an O vacancy holding one H in amorphous In-Sb oxide (In:Sb = 5:1); DFT (r2SCAN) (remark: a learned potential made the glass; not checked against measurements); standard deviation over sites of the reaction energy per H of filling the vacancy from H2 gas (charge 0 when empty and +1 when filled, Fermi level at the conduction band minimum): 0.21 eV; standard deviation over sites of the reaction energy per H of filling the vacancy from H2 gas (charge +2 when empty and +1 when filled, Fermi level at the conduction band minimum): 0.57 eV